- free-standing (101) slab of tetragonal (P42/nmc) Hf0.5Zr0.5O2 with 6 cation layers, indexed on a 3.6 × 3.6 × 5.2 Å cell, Hf and Zr in alternate planes, with 2 H2O taken up on each face, doped with 1 Si for Hf per 45 Å² cell, dopants in the outermost cation layer at the face with the higher vacuum level before doping: r²SCAN+rVV10 (remark: this method missed its lab check) segregation energy, E(Si at this site) − E(Si at slab center) -0.529 eV per Si